r2SCAN gives ordered In0.2Ga0.8As in R3m, rhombohedral a volume of 23.9 Å³/atom. HSE06 predicts that LaBi2 in Pnma, orthorhombic has a calculated band gap of 0.00 eV.